Calculated properties

fluorinated β-Ga₂O₃(010) with 11.6 F/nm², top Ga atom (originally bonded to 3 F and 2 O) carrying 2 H (the surface has 2 F fewer), 1.37 nm² cell by r2SCAN+rVV10 (remark: a state may be metastable; the surface is metastable, as it has a lower form) → atomic charge of Ga from Bader analysis 1.53 e, total ligand charge by Bader partitioning -0.72 e, outward shift of the Ga atom 0.02 Å, d_min(Ga–surface) 1.87 Å, CN of Ga to the surface (remaining bonds, excluding ligands) 2